First-principles data

## AgZnGaS3 (Cm, #8)
HSE results
calculated electronic band gap: 1.93 eV

## AgAl5S8 (F-43m, #216)
HSE results
calculated electronic band gap: 2.39 eV